First-principles data

Within r2SCAN on HSE06 geometries, ruthenium incorporated on the aluminum sublattice (Ru_Al) in wurtzite AlN (charge 0, spin 1/2, about C1 symmetry, nucleus: Al with 4 N at 1.88 to 1.90 Å, 3.13 Å from the atom with the most spin) is found to have a quadrupole coupling eQVzz/h of ²⁷Al of -1.68 MHz and a net spin on the atom (in its Voronoi cell) of 0.003 electrons. Nitrogen incorporated on the oxygen sublattice next to zinc incorporated on the aluminum sublattice (N_O–Zn_Al) in α-Al₂O₃ (R3̄c) (charge 0, spin 1, about C1 symmetry, nucleus: Al with 5 O at 1.84 to 1.97 Å and 1 N at 1.90 Å, 1.9 Å from the atom with the most spin) was studied in DD-PBE0 on HSE06 geometries, where its quadrupole coupling eQVzz/h of ²⁷Al equals -4.30 MHz and its net spin on the atom (in its Voronoi cell) equals -0.004 electrons.